First-principles data

[WC] AgSTeY in Cmm2, #35 (remark: doubtful: it includes the strain energy of another functional's geometry): formation energy = -1.12 eV/atom
[PBEsol] Cd6SeTe5 in Cm, #8: formation energy = -0.40 eV/atom
[r2SCAN] ZrRh5Al4 intermetallic in P4/mmm, #123: formation energy = -1.10 eV/atom
[PET-OMat-S (machine-learned potential)] YZrCu2Ga2 in P-6m2: formation energy = -0.50 eV/atom
[PBEsol] Zr2Co2Au in P4/mbm: formation energy = -0.46 eV/atom
[r2SCAN] RhGa4 intermetallic in P-421c, #114: formation energy = -0.29 eV/atom
[r2SCAN] ZnO in I4cm: formation energy = -1.54 eV/atom [observed: ZnO (P63mc): formation enthalpy -348.28 kJ/mol (298.15 K)]
[PBEsol] Ca3Pd2 intermetallic in P4/mbm, #127: formation energy = -0.56 eV/atom
[r2SCAN] AsB2InP2 in P3m1, #156: formation energy = 0.05 eV/atom
[vdW-DF2] N2OZr6 in Pnnm, #58 (remark: doubtful: it includes the strain energy of another functional's geometry): formation energy = -1.39 eV/atom
[LDA] TaIr2RuSi2 (tantalum iridium ruthenium silicide) in I4mm, #107 (remark: doubtful: it includes the strain energy of another functional's geometry): formation energy = -0.69 eV/atom
[HSE06+D3(BJ)] Nb2PtS4Se2 in C2/m, #12, freestanding sheet, 1 layer (remark: doubtful: it includes the strain energy of another functional's geometry): formation energy = -0.82 eV/atom
[r2SCAN] Au6In2BiSb3 (gold indium bismuth antimonide) in Pm, #6: formation energy = -0.11 eV/atom
[SOGGA] AsS2Y3 in P-3m1, #164 (remark: doubtful: it includes the strain energy of another functional's geometry): formation energy = -1.94 eV/atom
[r2SCAN] ordered AlP0.6Sb0.4 in Imm2, #44: formation energy = -0.50 eV/atom
[HSE06] In2Sn5 intermetallic in Immm, #71 (remark: doubtful: it includes the strain energy of another functional's geometry): formation energy = 0.14 eV/atom
[r2SCAN+D3(BJ)-ATM] Y4AgZn intermetallic in P4/mmm, #123: formation energy = -0.22 eV/atom
[PBEsol] LaRh2SbAs in P4/nmm: formation energy = -0.95 eV/atom
[PET-OMat-S (machine-learned potential)] K2Sb2SSe3 in P1: formation energy = -0.72 eV/atom
[r2SCAN+SOC] BaZnSe2 (barium zinc selenide) in P42/m, #84 (remark: doubtful: it includes the strain energy of another functional's geometry): formation energy = -1.51 eV/atom
[r2SCAN+SOC] zeta′-Au5Sn: formation energy = -0.01 eV/atom [observed: formation enthalpy -34.8 kJ/mol (ζ′, hcp)]
[PET-OMAD-S (machine-learned potential)] Pb2CdS3 (lead cadmium sulfide) in Cmcm, #63: formation energy = -0.53 eV/atom
[r2SCAN] MgCu3Zn2 in P63/mmc: formation energy = -0.09 eV/atom
[r2SCAN+rVV10] SiTe in P-3m1, #164: formation energy = 0.05 eV/atom